[r2SCAN] double perovskite Sr2SmNbO6: second-order elastic constant C44 = 73.9 GPa, second-order elastic constant C55 = 64.0 GPa, second-order elastic constant C66 = 82.2 GPa, second-order elastic constant C15 = -1.6 GPa, second-order elastic constant C25 = 10.1 GPa, second-order elastic constant C35 = -11.7 GPa
[r2SCAN] Ra2CmO4 (space group Pbam): electron effective mass m_e* along the b direction = 2.4 m₀, electron effective mass along the c axis = 3.2 m₀, electron mass parallel to the a-axis = 5.5 m₀
[r2SCAN+U+rVV10] CsCuMn2Cl8 (space group P-3): N_v at 300 K = 1.3e+20 per cm³, energy separation to the next valence band of the same spin = 0.00 eV, energy separation between the spin-up and spin-down valence-band maxima = 0.48 eV
[r2SCAN+rVV10] SrAg2GeTe4 (space group I222): optical absorption per unit volume of a small spherical particle in water between 400 and 700 nm = 8.6 μm²/μm³, optical absorption per unit volume of a small spherical particle in water between 700 and 1350 nm = 1.4 μm²/μm³